First-principles data

## Cu2ZnGeS3.583Se0.417 (I-42m), random alloy
r2SCAN results
mixing energy: 3.0 meV/atom
interaction parameter: 0.065 eV per shared site
density: 4.55 g/cm³
volume above Vegard's law: 0.0 %